Formula  Method  Remark  Adsorption energy from the free atom (negative if bound) [eV]
a single Co adatom on Cu(100) with Al in a quarter of its top layer  PBEsol  the same calculation in r2SCAN+rVV10 missed its lab check on metal adatoms; the added element's arrangement is assumed  -3.874